Q: What does HSE06 hybrid DFT give for the (110) face of SrCa2Zn3 (P4/mmm) (slab thickness = 5.2 Å)?
A: The electron work function is 2.95 eV.

Q: What does DFT (PBEsol) give for the (0001) face of Rh3Pt (P63/mmc) (slab thickness = 6.6 Å)?
A: The electron work function is 5.49 eV.

Task: estimate the DFT (PBEsol) result for the (10-10) surface of Sc3Ru3Ge2Si (P-62m) (12.0 Å film).
Answer: electron work function 4.02 eV

Task: estimate the r2SCAN meta-GGA result for the (110) face of Ga-III (I4/mmm) (slab thickness = 18.0 Å).
Answer: electron work function 4.42 eV
When Ga (Cmce) is measured, the work function is 4.3 eV.

Q: What does mBEEF give for a film with its surfaces parallel to the (010) planes of Co5NiGa6 (t_film ≈ 12 Å, surface ∥ parent {110}_cubic, outermost Co → Rh)?
A: The electron work function is 4.89 eV.

Q: What does DFT (PBEsol) give for the (110) face of MnP-type PdSi (slab thickness = 4.4 Å)?
A: The electron work function is 4.83 eV.

Task: estimate the r2SCAN meta-GGA result for the (010) face of Hf3P (Cmcm) (slab thickness = 10.2 Å).
Answer: electron work function 4.02 eV

Task: estimate the HSE06 hybrid DFT result for the (11-20) face of BaZn (P63/mmc) (slab thickness = 11.5 Å).
Answer: electron work function 2.58 eV

Task: estimate the r2SCAN meta-GGA result for the (001) surface of In2Al (C2/c) (11.1 Å film).
Answer: electron work function 4.02 eV

Task: estimate the BLYP result for the (100) face of TiPd2Au4 (C2/m) (slab thickness = 4.5 Å).
Answer: electron work function 4.63 eV

Q: What does r2SCAN meta-GGA give for the (10-10) surface of Sc4RhInGa2 (R-3m) (4.1 Å film)?
A: The electron work function is 3.46 eV.

Task: estimate the DFT-LDA result for the (11-20) face of RhAuSn2 (P-3m1) (slab thickness = 10.4 Å).
Answer: electron work function 4.79 eV

Task: estimate the r2SCAN meta-GGA result for the (110) face of TaAuAg (P4/nmm) (slab thickness = 4.0 Å).
Answer: electron work function 4.35 eV

Q: What does vdW-DF2 give for a two-dimensional crystal of RuS (P4/nmm) (1-layer-thick film)?
A: The electron work function is 5.06 eV.

Task: estimate the DFT-LDA result for the (100) face of Zr2FeSi2 (P4/mbm) (slab thickness = 6.1 Å).
Answer: electron work function 3.84 eV

Q: What does WC give for the (100) face of VMoTaO6 (P-421m) (slab thickness = 9.5 Å)?
A: The electron work function is 4.82 eV.